Calculated properties

Crystal & Functional & Remark & Step-foot site energy referenced to the terrace [eV] \\
\hline
isolated Mn adatom at the B-type step (triangular microfacet) on Mg(0001) & r2SCAN+rVV10 & - & -0.815 \\
a single Ir adatom at a close-packed step of Pt(100) & RPBE & the adatom is metastable, as it's lower once it enters or rearranges the surface; functionals disagree on its spin & -0.195 \\
single Al adatom at an A-type step on Al(111) with Mg in every other edge site & r2SCAN+rVV10 & the adatom is metastable, as it's lower once it enters or rearranges the surface; the added element's arrangement is assumed & -0.725 \\
isolated Zr adatom at the B-type step (triangular microfacet) on Ru(0001) & r2SCAN+rVV10 & the slab's magnetism may be an artefact & -0.675 \\